First-principles data

6H-SiC, fluorine substitutional on carbon (site 1 of 3), 1/24 substitution by DFT-HSE06 (remark: doubtful: the cell, or its vacuum, may be too small for this result) -> theoretical widest gap near the Fermi level 1.752 eV; vs experiment: undoped SiC (6H, P63mc): band gap 3.02 eV (298 K)
monoclinic Cs2BaI4 (space group C2/m), (001) surface plane, 9.3 Å thick film by DFT-PBEsol -> electron affinity 2.13 eV
hexagonal Ta3W3SiGe2 (space group P-6) by DFT-PBEsol -> density of states within about 0.4 eV of the Fermi level 0.392 states/eV per atom, energy of mixing from TaWSi and TaWGe in the P-62m structure 19.30 meV/atom
tetragonal MoRh4 (space group I4/m), (110) surface plane, 4.3 Å thick film by rev-vdW-DF2 -> work function 4.83 eV
tetragonal Ta3Al2 (space group P4/mbm), (100) surface plane, 6.9 Å thick film by MGGAC -> density of states within about 0.2 eV of the Fermi level 0.721 states/eV per atom
VCoGe (space group F-43m), neutral V-on-Co antisite, 24-atom cell, from the pure elements by r²SCAN+rVV10 -> defect formation energy 3.60 eV
rhombohedral RuCoNi2 (space group R-3m), (10-10) surface plane, 6.6 Å thick film by DFT-HSE06 (remark: doubtful) -> work function 4.30 eV
Nb2AlC MAX phase (space group P63/mmc), bismuth substitutional on niobium, 1/16 substitution by N12 -> density of states within about 0.4 eV of the Fermi level 0.410 states/eV per atom
tetragonal InAl4P5 (space group I-4m2), germanium substitutional on indium, 1/5 substitution by r²SCAN+D3(BJ)-ATM (remark: doubtful: it includes the strain energy of another functional's geometry) -> substitution energy 1.56 eV
RbScIn2Cl6 (space group R3) by RS-DDH -> theoretical widest gap near the Fermi level 4.894 eV, theoretical gap between filled and empty levels 4.894 eV
trigonal Zr8NO2 (space group P-3m1), (10-10) surface plane, 17.5 Å thick film by SevenNet-0 (machine-learned potential) -> surface energy 1.17 J/m2
rhombohedral KZn4P3 (space group R-3m), (11-20) surface plane, 10.0 Å thick film by DFT (LDA) -> theoretical band gap 0.65 eV
cubic Nb2AlMo (space group Fm-3m) by DFT (LDA) -> density of states within about 0.4 eV of the Fermi level 0.906 states/eV per atom
rhombohedral BaIr2RhGa4 (space group R-3m), nickel substitutional on iridium, 1/8 substitution by vdW-DF-C09 -> density of states within about 0.4 eV of the Fermi level 0.428 states/eV per atom
monoclinic Bi3S4 (space group C2/m) by r²SCAN+D3(BJ) (remark: doubtful: the k-mesh, or the interpolation on it, may be too coarse) -> lattice constant a 7.532 Å, lattice constant b 3.972 Å, lattice constant c 12.32 Å
monoclinic WMoSSe3 (space group P2/m), two-dimensional crystal, 2 layers thick by HISS -> theoretical band gap 1.96 eV